Simulation summary

[MACE-MPA-0 (machine-learned potential)] LaCo2Si (space group #166): energy of formation = -0.5 eV per atom
[vdW-DF-cx] rock-salt PbSe (space group #225), (110)-plane biaxial strain: -0.5%: energy relative to the unstrained cell = 0.431 meV/atom, mean in-plane stress, positive in tension = -0.483 GPa